First-principles data

Crystal & Space group & Case & Theory & Remark & Result \\
\hline
HfZrO4 & Pc & W on Hf's site next to a vacancy of Hf, polar orthorhombic phase, Hf and Zr in alternate (001) planes, charge -3, spin 1/2, about C1 symmetry, nucleus: Hf with 7 O at 2.07 to 2.21 Å, 3.75 Å from the atom with the most spin & HSE06 & hardly checked against measurements for such a metal; the isotropic part lacks core polarization & isotropic hyperfine coupling constant of ¹⁷⁷Hf 2.73 MHz; ¹⁷⁷Hf dipolar HFC A$_{dip}$ (A∥ = A$_{iso}$ + 2A_dip) 0.29 MHz \\
hydroxylated m-HfO$_2$($\bar{1}$11) surface with 2.3 nm⁻² terminal and 2.3 nm⁻² bridging OH & - & reaction O-H* + O-ZrCl3* → (O)2ZrCl2* + HCl (later ligand exchange; following O-H* + ZrCl4 → O-ZrCl3* + HCl; the grafted Zr is bonded to two O and one OH of the surface), cell area 1.31 nm² & r²SCAN+rVV10 & not checked against measurements & reaction energy to the separated products 2.14 eV; ΔE$_r$ (to separated products, best site found) 2.05 eV; surface reaction energy before desorption of the gaseous product 1.48 eV; desorption energy of the gaseous byproduct 0.67 eV \\